Simulation summary

CsInMo2O8 (space group P-3m1), +1.2% uniaxial strain along [11-20] | hybrid DFT (HSE06) | calculated smallest direct gap: 5.824 eV | strain energy E_s: 0.481 meV atom⁻¹ | uniaxial stress (tension positive): 0.706 GPa